Simulation summary

Compound, Space group, Theory, Result
Sr16Cu8O23, P-1, r²SCAN+U, mean Bader charge (Sr) 1.55 e; mean Bader charge (Cu) 0.82 e; mean Bader charge (O) -1.36 e
Zr4MnNiP2, #6, r2SCAN, mean Bader charge (Zr) 1.40 e; mean Bader charge (Mn) -0.90 e; mean Bader charge (Ni) -1.30 e; mean Bader charge (P) -1.71 e
RhAg2Ga8, #12, r2SCAN, mean Bader charge (Rh) -0.98 e; mean Bader charge (Ag) -0.24 e; mean Bader charge (Ga) 0.18 e
Nb4FeRu5, #12, r2SCAN, mean Bader charge (Nb) 1.21 e; mean Bader charge (Fe) -0.20 e; mean Bader charge (Ru) -0.92 e
HfTa5W6, #71, r2SCAN, mean Bader charge (Hf) 1.22 e; mean Bader charge (Ta) 0.67 e; mean Bader charge (W) -0.76 e
K5H4Cl, #166, r2SCAN, mean Bader charge (K) 0.80 e; mean Bader charge (H) -0.79 e; mean Bader charge (Cl) -0.85 e
CaVF4, #109, r²SCAN+U, mean Bader charge (Ca) 1.68 e; mean Bader charge (V) 1.63 e; mean Bader charge (F) -0.83 e
Tl4Ac3ScS8, #166, r²SCAN+rVV10, mean Bader charge (Tl) 0.59 e; mean Bader charge (Sc) 1.90 e; mean Bader charge (Ac) 2.04 e; mean Bader charge (S) -1.30 e